At the DFT-r2SCAN level, SrLaTa2O3N3 (#1) shows a Raman shift of the strongest line of 63 1/cm, a Raman peak area percent (strongest line) of 11, a Raman efficiency of the strongest peak of 2400 ×10⁻⁹ per cm per sr, a combined scattering efficiency of all Raman-active modes of 23000 ×10⁻⁹ per cm per sr and a mean ε∞ of 7.17.

At the r2SCAN+rVV10 level, stannite Cu2CdGeTe4 shows a volumetric expansion from zero-point vibrations relative to the static lattice of 0.37 % of volume, an equilibrium volume at room temperature of 28.43 Å³/atom, a density ρ at room temperature of 6.00 g/cm^3, a static-lattice bulk modulus of 54 GPa, a modulus of hydrostatic compression at a temperature of 0 K of 53 GPa and a modulus of hydrostatic compression at a temperature of 300 K of 52 GPa. Experiment gives it a density of 6.05 g/cm³ (tetragonal).

At the DFT-r2SCAN level, Mg2SnSiN4 (I-42m) (at 300 K) shows a phonon frequency at 50% of cumulative κ_lat (grain size 100 nm) of 139 1/cm and a phonon frequency at 90% of cumulative κ_lat (grain size 100 nm) of 340 1/cm.

According to r2SCAN+SOC, p-type transport in T-YNbO4 has a Seebeck coefficient at 600 K and a carrier concentration of 1e+18 cm⁻³ of 812 uV/K, a Seebeck coefficient at 600 K and a carrier concentration of 1e+19 cm⁻³ of 613 uV/K, a Seebeck coefficient at 600 K and a carrier concentration of 1e+20 cm⁻³ of 415 uV/K and a Seebeck coefficient at 600 K and a carrier concentration of 1e+21 cm⁻³ of 219 uV/K.